DFT results

Task: estimate the HSE result for an O vacancy near the interface of orthorhombic HfO2(100) on amorphous SiO2 (1.8 Å into the orthorhombic HfO2 from interface 2, at a site bonded to 3 Hf) (remark: one site in one model; this method missed its lab check).
Answer: isotropic Hf-177 hyperfine coupling of the atom with the most spin (charge state +1) 173.3 MHz